Simulation summary

Formula & Space group & Case & Method & Result \\
\hline
GeW4Se10 & P-3m1 & - & HSE06 & DOS near E$_F$ (about ±0.4 eV) 0.292 states/eV per atom \\
ordered Sc$_2$In$_{0.5}$Al$_{0.25}$Ga$_{0.25}$ & Imm2, #44 & (100)-plane biaxial strain: +1.5% & r²SCAN & DOS near E$_F$ (about ±0.4 eV) 1.077 states/eV per atom; energy difference ΔE with respect to the unstrained lattice 4.020 meV per atom; mean in-plane stress (negative in compression) 1.838 GPa \\
TiOsPb & Cmcm, #63 & cell parameters taken from TiFePb & PBEsol & DOS near E$_F$ (about ±0.4 eV) 0.613 states/eV per atom \\
Cu$_2$GeO$_3$ & Cm, #8 & - & PBEsol & DOS near E$_F$ (about ±0.4 eV) 0.377 states/eV per atom \\
Mo$_3$VS$_8$ & P$\bar{6}$m2, #187 & P = 1.5 GPa & LDA & DOS near E$_F$ (about ±0.4 eV) 0.228 states/eV per atom; largest single-site spin moment (m$_{max}$) 0.000 Bohr magnetons \\
Ru$_3$CoCu$_6$Al$_2$ & Cm, #8 & - & HSE03 & DOS near E$_F$ (about ±0.4 eV) 0.382 states/eV per atom; near-E$_F$ spin polarization -15.46 %; largest single-site spin moment (m$_{max}$) 2.229 Bohr magnetons \\
Ca$_7$Bi$_3$O$_2$ & I4/mmm, #139 & ε$_{biax}$ = +2.4% in the (001) plane, all other strains zero & HSE06 & DOS near E$_F$ (about ±0.4 eV) 0.366 states/eV per atom; energy difference ΔE with respect to the unstrained lattice 10.33 meV per atom; mean in-plane stress (negative in compression) 2.503 GPa \\
W$_6$Ni$_7$ & R$\bar{3}$m, #166 & (0001)-plane biaxial strain: +0.5% & r²SCAN & DOS near E$_F$ (about ±0.4 eV) 1.036 states/eV per atom; energy difference ΔE with respect to the unstrained lattice 1.112 meV per atom; mean in-plane stress (negative in compression) 2.803 GPa \\
MnFe2Sn & P4/mmm & - & TASK & DOS near E$_F$ (about ±0.4 eV) 0.738 states/eV per atom; near-E$_F$ spin polarization -47.04 %; largest single-site spin moment (m$_{max}$) 3.917 Bohr magnetons \\
Nb$_4$Ni$_3$Ir$_5$ & Pm, #6 & - & LDA & DOS near E$_F$ (about ±0.4 eV) 1.047 states/eV per atom \\
CaMgSc$_8$Cd$_2$Zn$_4$ & P2/m, #10 & - & r²SCAN & DOS near E$_F$ (about ±0.4 eV) 0.849 states/eV per atom \\
V$_6$MnCo & Amm2, #38 & - & SOGGA & DOS near E$_F$ (about ±0.4 eV) 0.940 states/eV per atom \\